At the r2SCAN+rVV10 with HSE06 band edges level, As on the Se site (As<sub>Se</sub>) in BaSe<sub>3</sub> (P-42<sub>1</sub>m) (2c site (0, 0.5, 0.17), most favorable growth conditions for this defect) shows a formation energy (E<sub>F</sub> = E<sub>g</sub>/2) of 0.78 eV.
According to CCSD(T) embedded in RPA+, Fe hopping between interstitial positions in SiC (3C, q = +2) (remark: At the highest saddle the closed shell isn't the lowest electronic state; If the spin changes on the way, to 4 unpaired electrons, the barrier in r2SCAN could be as low as 2.76 eV; If the spin changes on the way, to 4 unpaired electrons, the barrier in HSE06 could be as low as 2.55 eV; If the spin changes on the way, to 2 unpaired electrons, the barrier in r2SCAN in the smaller cell could be as low as 2.86 eV; this method missed its lab check) has a migration energy for three-dimensional diffusion of 3.44 eV.
At the PBE0 level, the C–C complex (C<sub>O</sub>–C<sub>O</sub>) in α-Al<sub>2</sub>O<sub>3</sub> (remark: C_O–C_O(+4) may not be converged; the host may rearrange around C_O–C_O(+4); a level of C_O–C_O may be missing) shows a (2+/4+) thermodynamic transition level above the valence band edge of 1.95 eV.
According to r²SCAN, a (0001)-oriented La<sub>5</sub>NiPb<sub>3</sub> surface (P6<sub>3</sub>/mcm) (outermost layer La<sub>2</sub>Ni, subsurface La<sub>3</sub>Pb<sub>3</sub> and, on the other side, outermost layer La<sub>3</sub>Pb<sub>3</sub>, subsurface La<sub>2</sub>Ni) has a mean E<sub>surf</sub> of 0.82 J m-2 and an isotropic part of the mean tensile surface stress of -0.1 N/m.
At the HSE level, Cl on the F site (Cl<sub>F</sub>) in CaF<sub>2</sub> (Fm-3m) shows a (0/2+) thermodynamic transition level above the valence band edge of 1.71 eV and a (0/2+) thermodynamic transition level below the conduction band edge of 7.73 eV.
At the r2SCAN+rVV10 with HSE06 band edges level, Be on the Al site (Be<sub>Al</sub>) in AlICl<sub>6</sub> (P2<sub>1</sub>) (remark: further charges may be stable) shows an unpaired-spin count for q = 0 of 1 and an unpaired-spin count for q = -1 of 0.00.
At the r²SCAN level, the vacancy–Si complex (V<sub>Ga</sub>–Si<sub>Ga</sub>) in ZB GaAs shows an acceptor ionization energy (−/0) of 0.10 eV and a (2−/−) thermodynamic transition level above the valence band edge of 0.35 eV.
According to r²SCAN, the Sr–Sr complex (Sr<sub>Hf</sub>–Sr<sub>Hf</sub>) in monoclinic HfO<sub>2</sub> (P2<sub>1</sub>/c) (remark: the host may rearrange around Sr_Hf–Sr_Hf(-2)) has a metastable (2−/−) thermodynamic transition level above the valence band edge of 0.49 eV and a metastable (3−/2−) thermodynamic transition level above the valence band edge of 1.57 eV.
According to HSE, Al on Ge's site next to N on O's site in α-quartz GeO2 (P3121) has a (0/+) thermodynamic transition level above the valence band edge of 2.24 eV, a donor ionization energy (0/+) of 3.23 eV, an acceptor ionization energy (−/0) of 2.95 eV, a (−/0) thermodynamic transition level below the conduction band edge of 2.51 eV, a (2−/−) thermodynamic transition level above the valence band edge of 4.41 eV and a (2−/−) thermodynamic transition level below the conduction band edge of 1.06 eV.
At the r2SCAN with HSE06 band edges level, As on Si's site in La2Si2O7 (P1) (site 1a at 0.46 0.87 0.05) shows a (−/+) thermodynamic transition level above the valence band edge of 3.50 eV, a (−/+) thermodynamic transition level below the conduction band edge of 2.66 eV, a (3−/−) thermodynamic transition level above the valence band edge of 5.83 eV and a (3−/−) thermodynamic transition level below the conduction band edge of 0.33 eV.
At the HSE level, Al on Y's site next to Ge on Y's site in cubic Y2O3 (Ia-3) (remark: some electrons of Al_Y–Ge_Y(-3) may be the host's own; some electrons of Al_Y–Ge_Y(-5) may be the host's own; Al_Y–Ge_Y(-5) may not be converged) shows a (5−/3−) thermodynamic transition level above the valence band edge of 5.50 eV and a (5−/3−) thermodynamic transition level below the conduction band edge of 0.16 eV.
At the r2SCAN with HSE06 band edges level, a Ca-site vacancy (V<sub>Ca</sub>) in Ca<sub>2</sub>ZnN<sub>2</sub> (I4/mmm) (remark: further charges may be stable) shows a PL FWHM (300 K, electron capture, initial charge +2) of 0.36 eV.